DFT results

Q: What does PBE give for tetragonal lithium monosilicide [I4$_1$/a, No. 88]?
A: The net spin moment is 0.00 μB/atom.

Task: estimate the r2SCAN+rVV10 result for tetragonal Mn$_2$PtBe$_2$ [I4/mmm, No. 139].
Answer: formation enthalpy -0.32 eV atom⁻¹

Task: estimate the HSE06 result for ε-FeO(OH) [Pmn21].
Answer: net spin moment 0.00 μB/atom

Task: estimate the r2SCAN result for NaCrVO4 [Imma].
Answer: maximum magnetic moment on an individual atom 2.42 Bohr magnetons and J$_s$ 0.30 T

Task: estimate the r2SCAN result for LiScS2 [R-3m].
Answer: electronic dielectric permittivity ε$_{el}$ (r2SCAN meta-GGA) 6.15

Task: estimate the BEEF-vdW result for tetragonal Ti$_2$Ta$_3$C$_3$N$_2$ [I4/mmm, No. 139] (compare: mixture).
Answer: DFT formation energy E$_{form}$ (BEEF-vdW) -0.967 eV atom⁻¹, Bayesian error estimate for the energy of formation (BEEF-vdW) 0.179 eV atom⁻¹, uncertainty in the energy above the competing-phase mixture 8 meV atom⁻¹ and ensemble fraction with E < E(competing-phase mixture) 0.0 %

Task: estimate the r2SCAN+U result for tetragonal CoFe(AsO$_4$)$_2$ [P$\bar{4}$, No. 81].
Answer: net spin moment 0.08 μB/atom

Task: estimate the r2SCAN result for tetragonal CaMnCoSi$_2$ [P4/nmm, No. 129].
Answer: formation enthalpy -0.50 eV atom⁻¹

Q: What does r2SCAN give for BaCuGe2O6 [Ama2]?
A: The cell volume per atom is 16.1 A^3/atom.

Q: What does r2SCAN give for Mn3S4 [P-1]?
A: The maximum magnetic moment on an individual atom is 4.18 Bohr magnetons, the J$_s$ is 0.00 T and the ferromagnetic stabilization energy relative to the lowest competing magnetic order is -87 meV per magnetic atom.

Q: What does r2SCAN+D4 give for triclinic NH$_4$HPI$_3$ [P$\bar{1}$, No. 2]?
A: The net spin moment is 0.00 μB/atom.

Task: estimate the r2SCAN result for cubic K$_2$NaYF$_6$ [Fm$\bar{3}$m, No. 225].
Answer: formation enthalpy -3.56 eV atom⁻¹